Computed values

Compound & Symmetry & expt. & Theory & Remark & Ratio of bulk modulus to shear modulus & P-wave velocity VP [km/s] & Transverse speed of sound [km/s] & vm [km/s] & θD [K] & κ_min [W/m-K] \\
\hline
SnSr₂S₃F₂ & Pnma, No. 62 & - & r2SCAN & - & 1.75 & 4.59 & 2.61 & 2.91 & 313 & 0.72 \\
CuSr₂P₂ & C2/m, No. 12 & - & r2SCAN & - & 1.51 & 5.14 & 3.05 & 3.38 & 354 & 0.77 \\
CoNdSi & P4/nmm, No. 129 & - & r2SCAN & metallic, and in good metals electrons carry most of the heat & 1.62 & 4.29 & 2.50 & 2.77 & 309 & 0.73 \\
SnBi2Sb & R-3m & - & r2SCAN+rVV10 & metallic, and in good metals electrons carry most of the heat & 2.35 & 3.17 & 1.65 & 1.85 & 175 & 0.36 \\
RhTiAs & Pnma, No. 62 & - & r2SCAN & metallic, and in good metals electrons carry most of the heat & 2.36 & 6.03 & 3.14 & 3.51 & 424 & 1.1 \\
Zn₅Cu₂Y & Immm, No. 71 & - & r2SCAN & metallic, and in good metals electrons carry most of the heat & 3.15 & 4.34 & 2.05 & 2.31 & 274 & 0.75 \\
Fe₅Si₃ & I4/mcm, No. 140 & Fe5Si3 (P63/mcm): Debye temperature 423 K (calorimetric) & r2SCAN & metallic, and in good metals electrons carry most of the heat & 1.73 & 7.06 & 4.03 & 4.48 & 594 & 1.7 \\
Ga₅AgTe₈ & P4̄2m, No. 111 & - & r2SCAN+rVV10 & - & 1.95 & 3.24 & 1.79 & 1.99 & 190 & 0.39 \\
Au₂Pt₃ & R3̄m, No. 166 & - & r2SCAN & metallic, and in good metals electrons carry most of the heat & 5.13 & 3.71 & 1.46 & 1.65 & 195 & 0.58 \\
SnHfScC & P6₃mc, No. 186 & - & r2SCAN & metallic, and in good metals electrons carry most of the heat & 1.42 & 5.34 & 3.22 & 3.56 & 406 & 0.96 \\
Al₁₃Ba₇ & P3̄m1, No. 164 & - & r2SCAN & metallic, and in good metals electrons carry most of the heat & 1.31 & 4.46 & 2.74 & 3.03 & 300 & 0.61 \\
C18H16CdN14O2 & P-1 & - & r2SCAN+rVV10 & - & 3.13 & 4.53 & 2.15 & 2.41 & 340 & 1.1 \\
Pr2Mo4O15 & P-1 & - & r2SCAN & - & 2.63 & 4.21 & 2.11 & 2.37 & 282 & 0.75 \\
ThCaP₂ & R3̄m, No. 166 & - & r2SCAN+rVV10 & - & 1.54 & 5.08 & 3.00 & 3.32 & 336 & 0.71 \\
V8Cr2Co & C2/m & - & r2SCAN & metallic, and in good metals electrons carry most of the heat & 3.44 & 6.61 & 3.02 & 3.41 & 438 & 1.3 \\
Ir₂V₃Ti₃ & Pmm2, No. 25 & - & r2SCAN & metallic, and in good metals electrons carry most of the heat & 2.31 & 5.80 & 3.04 & 3.40 & 415 & 1.1 \\
CrW₂B₂ & P4/mbm, No. 127 & - & r2SCAN & metallic, and in good metals electrons carry most of the heat & 1.53 & 6.66 & 3.94 & 4.36 & 593 & 1.7 \\
CaMoO₆Se & P1̄, No. 2 & - & r2SCAN & - & 1.81 & 5.36 & 3.02 & 3.36 & 423 & 1.1 \\
C₃₀H₂₈Co₂N₆O₁₀ & P1̄, No. 2 & - & r2SCAN+rVV10 & - & 2.53 & 4.70 & 2.39 & 2.68 & 380 & 1.2 \\
Ba3Pb2(BO3)3Cl & C2221 & - & r2SCAN & - & 2.25 & 3.89 & 2.06 & 2.30 & 268 & 0.68 \\
AgPt₂Y & P4/mmm, No. 123 & - & r2SCAN & metallic, and in good metals electrons carry most of the heat & 2.55 & 4.08 & 2.07 & 2.32 & 264 & 0.67 \\
CrSc₆Te₂ & P6̄2m, No. 189 & - & r2SCAN & metallic, and in good metals electrons carry most of the heat & 1.63 & 5.08 & 2.95 & 3.27 & 344 & 0.76 \\
RuDySi & Pnma, No. 62 & - & r2SCAN & metallic, and in good metals electrons carry most of the heat & 2.48 & 4.88 & 2.50 & 2.80 & 320 & 0.81 \\
Al₂Au₂Dy & P4/nmm, No. 129 & - & r2SCAN & metallic, and in good metals electrons carry most of the heat & 2.93 & 3.99 & 1.93 & 2.17 & 241 & 0.61 \\